We ran ωB97X on Ga4TeS3 (space group P3m1) (-0.75% biaxial strain in the (0001) plane) and found that its calculated bandgap energy is 5.10 eV.